Computed values

LAK on r²SCAN geometries gives an O atom (bonded to 2 In and 2 Zn; 3.40 Å from the defect) at an O vacancy (charge +2; the missing O was bonded to 2 In and 1 Ga; nearest metals In at 2.5 Å, Ga at 3.0 Å, In at 3.0 Å, Zn at 3.1 Å and In at 3.3 Å) in amorphous InGaZnO4 of low density (5.53 g/cm³) (remark: such values missed their lab check; a learned potential made the glass) a quadrupole coupling C_Q of ¹⁷O of 2.13 MHz.